Simulation summary

We ran r2SCAN+rVV10 on the etch step (*N)2(*NH)SiBr + H2O(g) → (*N)2(*NH)Si(OH) + HBr(g) (H2O replacing Br) on NH2/NH-terminated β-Si3N4(0001) (6.0 NH2/nm², 6.0 NH/nm²) (lateral cell size: 1.50 nm²) and found that its zero-point vibrational energy (ZPVE) correction to the pre-reaction adsorption energy is 0.1 eV and its zero-point energy correction to the reaction energy from separated reactants to separated products is -0.05 eV.